- tetragonal Ta4Nb4Pd (I4/mmm, no. 139): r²SCAN real permittivity ε′ at 633 nm -9.1, imaginary part of the relative permittivity at 633 nm 24
- tetragonal CaCu5In (I-4m2, no. 119): r²SCAN real permittivity ε′ at 633 nm -15, imaginary part of the relative permittivity at 633 nm 9.5
- monoclinic Cu3SiSeS3 (Cm, no. 8): r²SCAN real permittivity ε′ at 633 nm 4.1, imaginary part of the relative permittivity at 633 nm 0.51
- Sr3IrC4 (C2/m): r²SCAN real permittivity ε′ at 633 nm 10, imaginary part of the relative permittivity at 633 nm 7.9
- tetragonal NiPt2Cu (P4/mmm, no. 123): r²SCAN real permittivity ε′ at 633 nm -13, imaginary part of the relative permittivity at 633 nm 22
- monoclinic Zr3BS2 (C2/m, no. 12): r²SCAN real permittivity ε′ at 633 nm 4.4, imaginary part of the relative permittivity at 633 nm 12
- Y2PtSn4 (Amm2): r²SCAN real permittivity ε′ at 633 nm 2.3, imaginary part of the relative permittivity at 633 nm 27
- monoclinic Sr2Ir2Sn (C2/c, no. 15): r²SCAN real permittivity ε′ at 633 nm 7.0, imaginary part of the relative permittivity at 633 nm 16
- orthorhombic Ag2BrF2 (Immm, no. 71): r²SCAN real permittivity ε′ at 633 nm -3.7, imaginary part of the relative permittivity at 633 nm 2.2
- orthorhombic La5ScZn6 (Immm, no. 71): r²SCAN real permittivity ε′ at 633 nm -3.6, imaginary part of the relative permittivity at 633 nm 22
- tetragonal Ca2Au5Sn (I4mm, no. 107): r²SCAN real permittivity ε′ at 633 nm -13, imaginary part of the relative permittivity at 633 nm 16
- trigonal LaY2Se3 (P-3m1, no. 164): r²SCAN+rVV10 real permittivity ε′ at 633 nm -4.0, imaginary part of the relative permittivity at 633 nm 2.9
- orthorhombic ordered In2.5Ga0.5Sn (Pbam, no. 55): r²SCAN real permittivity ε′ at 633 nm -42, imaginary part of the relative permittivity at 633 nm 19
- tetragonal AgAuGa4 (P4/mmm, no. 123): r²SCAN real permittivity ε′ at 633 nm -1.9, imaginary part of the relative permittivity at 633 nm 34
- orthorhombic Ca2Pt2In (Immm, no. 71): r²SCAN real permittivity ε′ at 633 nm -0.84, imaginary part of the relative permittivity at 633 nm 12
- orthorhombic Mg5Sn6 (Immm, no. 71): r²SCAN real permittivity ε′ at 633 nm -23, imaginary part of the relative permittivity at 633 nm 4.3
- tetragonal Co2Rh4GaAl (P4/mmm, no. 123): r²SCAN real permittivity ε′ at 633 nm 2.5, imaginary part of the relative permittivity at 633 nm 27
- rhombohedral Y4ScIn2 (R-3m, no. 166): r²SCAN real permittivity ε′ at 633 nm 0.83, imaginary part of the relative permittivity at 633 nm 17
- hexagonal Mg2Cu3Zn (P63/mmc, no. 194): r²SCAN real permittivity ε′ at 633 nm -19, imaginary part of the relative permittivity at 633 nm 15
- monoclinic Ba2MgGa3 (Cm, no. 8): r²SCAN real permittivity ε′ at 633 nm 5.1, imaginary part of the relative permittivity at 633 nm 23
- rhombohedral BaSc2Pt9 (R-3m, no. 166): r²SCAN real permittivity ε′ at 633 nm -9.1, imaginary part of the relative permittivity at 633 nm 28
- orthorhombic Sr2AuAl3 (Fmmm, no. 69): r²SCAN real permittivity ε′ at 633 nm -8.9, imaginary part of the relative permittivity at 633 nm 5.8
- rhombohedral ScCu4Zn2Al (R-3m, no. 166): r²SCAN real permittivity ε′ at 633 nm -8.2, imaginary part of the relative permittivity at 633 nm 16
- cubic HfTcRhSn (F-43m, no. 216): r²SCAN real permittivity ε′ at 633 nm 15, imaginary part of the relative permittivity at 633 nm 25
- cubic Pd6Al2B (Fm-3m, no. 225): r²SCAN real permittivity ε′ at 633 nm -13, imaginary part of the relative permittivity at 633 nm 23
- orthorhombic CaNi4Ga (Cmmm, no. 65): r²SCAN real permittivity ε′ at 633 nm -6.0, imaginary part of the relative permittivity at 633 nm 19
- orthorhombic V2Rh3Ir3 (Pmmm, no. 47): r²SCAN real permittivity ε′ at 633 nm -1.6, imaginary part of the relative permittivity at 633 nm 59
- cubic V6CoAu (Pm-3, no. 200): r²SCAN real permittivity ε′ at 633 nm -12, imaginary part of the relative permittivity at 633 nm 37
- tetragonal Hf2NbGa (P4/mmm, no. 123): r²SCAN real permittivity ε′ at 633 nm 2.3, imaginary part of the relative permittivity at 633 nm 19
- V4MoCr3 (Pmmm): r²SCAN real permittivity ε′ at 633 nm 11, imaginary part of the relative permittivity at 633 nm 29
- tetragonal SrNiPdGe2 (I-4m2, no. 119): r²SCAN real permittivity ε′ at 633 nm -0.70, imaginary part of the relative permittivity at 633 nm 8.2
- tetragonal Fe2PtGe (P4/mmm, no. 123): r²SCAN real permittivity ε′ at 633 nm -2.9, imaginary part of the relative permittivity at 633 nm 15